DFT results

PBE predicts that BaPbTi2O6 (Imm2) (biaxial ε_∥ = -1.5%, (001) plane) has a lattice constant a of 5.666 Å, a lattice constant b of 7.750 Å, a lattice constant c of 5.924 Å, a density of 6.846 g/cm³, a mean distance to the nearest neighbour of 2.015 Å and a shortest distance from Ti to its first shell of neighbours of 1.835 Å.
PBE gives RuNiGe2 (P4/mmm) (-1.5% biaxial strain in the (001) plane) a lattice constant a of 3.007 Å, a lattice constant c of 5.929 Å, a density of 9.446 g/cm³, a mean distance to the nearest neighbour of 2.577 Å, a shortest distance from Ge to its first shell of neighbours of 2.561 Å and a longest distance from Ge to its first shell of neighbours of 3.073 Å.
r²SCAN predicts that IrRhPt6 (P-6m2) (biaxial ε_∥ = -2.4%, (0001) plane) has a lattice constant a of 5.333 Å, a lattice constant c of 4.767 Å, a density of 20.73 g/cm³, a mean distance to the nearest neighbour of 2.656 Å, a shortest distance from Rh to its first shell of neighbours of 2.666 Å and a longest distance from Rh to its first shell of neighbours of 2.835 Å.
PBE gives MnFeNi2P2 (Pmn21) (+2% uniaxial strain along [100]) a lattice constant a of 3.563 Å, a lattice constant b of 5.613 Å, a lattice constant c of 6.710 Å, a density of 7.178 g/cm³, a mean distance to the nearest neighbour of 2.211 Å and a shortest distance from Mn to its first shell of neighbours of 2.268 Å.
PBEsol gives ZnSiO3 (R32) (-1% uniaxial strain along [0001]) a lattice constant a of 4.927 Å, a lattice constant c of 12.65 Å, a density of 5.302 g/cm³, a mean distance to the nearest neighbour of 1.835 Å, a shortest distance from Si to its first shell of neighbours of 1.786 Å and a longest distance from Si to its first shell of neighbours of 1.842 Å. Experiment gives unstrained ZnSiO3 (ilmenite, R-3) a density of 5.253 g/cm³ (X-ray density, powder X-ray diffraction).
r²SCAN predicts that YRe2SiC (Cmcm) has a lattice constant a of 3.945 Å, a lattice constant b of 10.86 Å, a lattice constant c of 7.256 Å, a density of 10.71 g/cm³, a mean distance to the nearest neighbour of 2.202 Å and a shortest distance from Si to its first shell of neighbours of 2.466 Å.
PBE predicts that SrAl2HfO6 (P4/mmm) has a lattice constant a of 3.718 Å, a lattice constant c of 7.455 Å, a density of 6.704 g/cm³, a mean distance to the nearest neighbour of 1.997 Å, a shortest distance from Hf to its first shell of neighbours of 2.461 Å and a longest distance from Hf to its first shell of neighbours of 2.629 Å.
r2SCAN+D3(BJ) gives B4N3P (P-6m2) a lattice constant a of 2.714 Å, a lattice constant c of 13.42 Å, a density of 2.255 g/cm³ and a mean distance to the nearest neighbour of 1.567 Å.
PBE predicts that rutile FeF2 (P42/mnm) has a lattice constant a of 4.726 Å, a lattice constant c of 3.364 Å, a density of 4.147 g/cm³ and a mean distance to the nearest neighbour of 2.004 Å. Measurements on FeF2 (P42/mnm) find a = 4.68, c = 3.28 Å (rutile type) and a density of 4.28 g/cm³ (rutile).
r²SCAN predicts that Be2Mo (Fd-3m) (at 9 gigapascals) has a lattice constant a of 6.205 Å, a density of 6.337 g/cm³, a mean distance to the nearest neighbour of 2.320 Å and a mean distance from the Mo site to its 16 nearest neighbours of 2.601 Å. Experiment gives Be2Mo (P63/mmc) at ambient pressure a density of 6.058 g/cm³ (X-ray density).
PBEsol gives ordered Sn0.5Ge0.25Si0.25O2 (Cmm2) (biaxial ε_∥ = -1.2%, (010) plane) a lattice constant a of 6.330 Å, a lattice constant b of 6.452 Å, a lattice constant c of 5.955 Å, a density of 6.364 g/cm³, a mean distance to the nearest neighbour of 1.863 Å and a shortest distance from Si to its first shell of neighbours of 1.781 Å.
PBE gives ordered Ge0.25Si0.75O2 (C2) (biaxial ε_∥ = +1%, (001) plane) a lattice constant a of 7.278 Å, a lattice constant b of 7.275 Å, a lattice constant c of 7.112 Å, a density of 2.513 g/cm³, a mean distance to the nearest neighbour of 1.639 Å and a shortest distance from Ge to its first shell of neighbours of 1.753 Å.